Simulation summary

orthorhombic Y2ScIn2 [Immm]
functional: SevenNet-l3i5 (machine-learned potential)
remark: doubtful: it relaxed to a cell whose proportions differ from the given one's by over 8%
G_Hill: 19.35 GPa
VRH Young's modulus: 52.34 GPa
VRH Poisson's ratio: 0.352
aggregate compressional wave velocity VP: 3.941 km s⁻¹
transverse sound velocity vt of the polycrystalline aggregate: 1.882 km s⁻¹
Debye temperature (elastic): 208.8 K

tetragonal Sc2HgAl [P4/mmm]
functional: LDA
DOS within ~0.4 eV of EF: 0.766 states/eV per atom

triclinic Co4SbAs3S4 [P1]
functional: PET-OMat-S+D3(BJ) (machine-learned potential)
E_form: -0.55 eV atom⁻¹

tetragonal Mg2SiGeAs4 [I-4]
functional: PBEsol+D3(BJ)
remark: doubtful: it includes the strain energy of another functional's geometry
E_form: -0.21 eV atom⁻¹

tetragonal V4Ir6AlIn [I4/mmm]
functional: SCAN
DOS within ~0.4 eV of EF: 0.791 states/eV per atom

tetragonal Ni2Cu2Al [I4/mmm], +1% biaxial strain parallel to (001)
functional: PET-OMat-S (machine-learned potential)
strain energy Es: 0.189 meV/atom
average in-plane normal stress (+ tensile, − compressive): 0.289 GPa

monoclinic Sr2SnPbSi [Pm], +1.2% biaxial strain parallel to (010)
functional: r²SCAN
remark: without LO-TO splitting
highest-frequency Γ mode without LO–TO splitting: 276 cm⁻¹

tetragonal Cs5AgCl4 [I4/mmm], +1.6% strain applied along the [001] axis
functional: PBEsol+D3(BJ)
strain energy Es: 1.033 meV/atom
σ (uniaxial, tension positive): 0.555 GPa

tetragonal MnAg3S4 [I-42m]
functional: HSE
E_form: -0.12 eV atom⁻¹

Cd2MnI5Cl [Cm], +3% uniaxial strain along [100], other dimensions held
functional: r²SCAN
magnetic moment: 0.56 μB per atom

rhombohedral Ga6BAs7 [R3m]
functional: r²SCAN
V/N: 21.5 Å³/atom

hexagonal Ga2N [P6_3mc]
functional: r²SCAN
V/N: 12.4 Å³/atom

trigonal Cd4HgZnS6 [P3m1], using the Cd4HgZnSe6 cell parameters
functional: HSE
remark: without LO-TO splitting
highest-frequency Γ mode without LO–TO splitting: 275 cm⁻¹

Sr3CuAg2As3 [R32]
functional: PET-OMat-S (machine-learned potential)
V/N: 25.0 Å³/atom

CaPdO3 [Cmcm]
functional: r²SCAN
V/N: 11.2 Å³/atom

Co2TaSi2 [Fmmm]
functional: GGA-PBEsol
V/N: 12.4 Å³/atom

orthorhombic SnGeSeTe [Pmc2_1]
functional: HSE
calculated E_gap: 0.91 eV

YTi2Co2 [Fmmm]
functional: r²SCAN
V/N: 16.7 Å³/atom

rhombohedral Mg3CdTeS3 [R3m], +1% strain applied along the [11-20] axis
functional: r2SCAN50
calculated Eg^dir: 4.886 eV

orthorhombic In2Ga3P2As3 [Imm2], -1% biaxial strain parallel to (001)
functional: HSE
V/N: 23.7 Å³/atom

hexagonal MoAu3 [P6_3/mmc]
functional: PET-OMat-S (machine-learned potential)
bulk modulus B: 154 GPa

trigonal TlCdRhCl6 [P312], +0.5% biaxial strain parallel to (10-10)
functional: HSE
V/N: 29.5 Å³/atom

Hf3SiO8 [P-43m]
functional: r²SCAN
V/N: 10.3 Å³/atom

Ag2CuSn [P4/mmm]
functional: LDA
E_form: 0.07 eV atom⁻¹

ZnCd2Se3 [P3m1], -3% uniaxial strain along [0001], other dimensions held
functional: Stillinger-Weber (force field)
strain energy Es: 7.464 meV/atom
σ (uniaxial, tension positive): -3.200 GPa

Ta4W [R-3m]
functional: r2SCAN+SOC
calculated E_gap: 0.00 eV

VCrO2 [R-3m], on the lattice of VMoO2
functional: GGA-PBEsol
DOS within ~0.2 eV of EF: 0.717 states/eV per atom
Fermi velocity averaged over the Fermi surface: 2.761 10⁵ m/s
spin polarization around the Fermi energy: 15.48 %
maximum local spin moment: 2.310 μ_B

Zn2PBr [I-42d]
functional: HSE
calculated E_gap: 2.84 eV

monoclinic Ag2CdSnSeSTe2 [Cm]
functional: PET-MAD-S 1.6 (machine-learned potential)
lowest ω_opt(Γ) (< 0 if imaginary): 30.13 cm⁻¹

orthorhombic MgCu2SiS4 [Pmn2_1], -2.4% biaxial strain parallel to (010)
functional: GGA-PBEsol
static dielectric constant κ: 8.9

tetragonal Mg2AgInSe4 [I-42m], pressure: 3 GPa
functional: GGA-PBEsol
calculated Eg^dir: 1.234 eV

triclinic CdInAlSe3Te [P1], +1.2% strain applied along the [100] axis
functional: GGA-PBEsol
calculated Eg^dir: 1.155 eV